Computed values

* SiOCH model surface of methylated a-SiO2 (2.8 Si-CH3/nm², 1.4 OH/nm²), reaction OH* + FC6H4NH2 → C6H5FN* + H2O, surface cell area 1.45 nm², p = 10 Pa: transition-state theory on HSE06-D3(BJ)//r2SCAN+rVV10 (remark: not checked against measurements; one patch of a glass that a learned potential made; the slab may have a lower form; with estimated vibrations) Arrhenius desorption energy E_des of the gaseous product, T = 250 °C 0.36 eV, log10(k_des/s⁻¹) of the gaseous product at 250 °C 13.0
* amorphous Si3N4 surface with 4.3 NH2 nm⁻² and 4.3 NH nm⁻², reaction NH2* + OctPO3H2 → C8H18O3P* + NH3 (OctPO3H2 = octylphosphonic acid), surface cell area 2.33 nm², p = 10 Pa: transition-state theory on rev-vdW-DF2//r2SCAN+rVV10 (remark: not checked against measurements; its edge-sharing tetrahedra may be unusually reactive; one patch of a glass that a learned potential made; other bonds change too; the slab has a lower form; with estimated vibrations) Arrhenius desorption energy E_des of the gaseous product, T = 250 °C 0.71 eV, log10(k_des/s⁻¹) of the gaseous product at 250 °C 9.5